Q: What does DD-PBE0 on HSE06 geometries give for an Au_Si center in β-trisilicon tetranitride (charge +1, spin 1, about C1 symmetry, nucleus: N with 2 Si at 1.76 to 1.77 Å and 1 Au at 1.94 Å, with the most spin)?
A: The ¹⁴N isotropic hyperfine coupling constant is 20.8 MHz, the dipolar hyperfine coupling T of ¹⁴N (A∥ = A_iso + 2T) is 13.4 MHz and the ∫(ρ↑ − ρ↓) dV over the atom's Voronoi cell is 0.564 electrons.

Task: estimate the HSE06 result for a N_Al center in wurtzite aluminium nitride (charge +1, spin 1/2, about Cs symmetry, nucleus: N with 1 N at 1.45 Å and 3 Al at 1.98 to 2.09 Å, 1.45 Å from the atom with the most spin, mean of 2 alike).
Answer: ¹⁴N isotropic hyperfine coupling constant 1.83 MHz, dipolar hyperfine coupling T of ¹⁴N (A∥ = A_iso + 2T) 4.64 MHz, quadrupolar coupling constant C_Q for nitrogen-14 5.95 MHz, EFG asymmetry parameter η 0.17, ∫(ρ↑ − ρ↓) dV over the atom's Voronoi cell 0.070 electrons and s-projected spin magnetization within the atom's PAW sphere 0.001 electrons